Calculated properties

interstitial H near the interface of SiO2 on Si(111), 9.0 Å into the Si from interface 2, bonded to 2 Si at charge +1, bonded to 1 Si at charge -1 / TASK (remark: one site in one model; shallow levels aren't counted) / energetically favored charge state with EF at the VBM of silicon: 1 e / stable charge state at the Si CBM: -1 e
Si dangling bond (backed by three Si) near the interface of HfO2/SiO2 on Si(001) (model 2), interface 1 (SiO2 on the upper Si(001) face), 0.8 Å into the Si / TASK (remark: one site in one model; shallow levels aren't counted) / energetically favored charge state with EF at the VBM of silicon: 0.00 e / stable charge state at the Si CBM: -1 e
near-interfacial nitrogen vacancy in the Si3N4/Si(001) system, 2.1 Å from interface 1 in a-Si3N4, coordinated by 3 Si / HISS (remark: one site in one model; shallow levels aren't counted) / energetically favored charge state with EF at the VBM of silicon: 1 e / stable charge state at the Si CBM: 0.00 e